complex of Sc(N(CH3)2)2I with HN(CH3)2 formed in the gas-phase protolysis of Sc(N(CH3)2)3 by HI, singlet state; ωB97X-D3(BJ); length of the Sc–N bond that is cleaved in the reaction: 2.28 angstrom; MBO of the Sc–N bond that breaks in the reaction: 0.38; length of the H–I bond that is cleaved in the reaction: 3.59 angstrom; MBO of the H–I bond that breaks in the reaction: 0.00; d(Sc–I) for the bond formed by the reaction: 2.74 angstrom; Mayer bond order (MBO) of the Sc–I bond created during the reaction: 0.89
bilayer of GaSe-type Ga2SSe (S-Ga-Ga-Se from the bottom) on SnS2 in AbC CaaC stacking, registry given bottom first, anions in caps, strained to a shared lattice constant a; HSE06-D3(BJ) on r²SCAN+rVV10 geometries (remark: not checked against measurements); potential step ΔV (upper minus lower vacuum): 222.3 mV
freestanding (001)-oriented rutile GeO2 (P42/mnm) film 10 cation layers thick, 2×2 slab, coverage of 4 H2O per 78 Å² on each face; one-shot HSE06 on r²SCAN+rVV10 orbitals and geometries (remark: the same calculation in r2SCAN+rVV10 missed its lab check); specific surface energy (mean of both faces, relative to the crystal and free H2O at 0 K): 0.5 J m-2; E_ads per H2O on the clean slab (negative if exothermic): -2.036 eV
layered hexagonal phase of AlN containing lithium at 12.5% and tantalum at 12.5% of the cation sites, constrained to stay flat, zero pressure, one Al36Li6Ta6N48 SQS; r²SCAN+rVV10 (remark: not checked against measurements); unit-cell dimension a: 3.348 angstrom; unit-cell edge c: 4.233 angstrom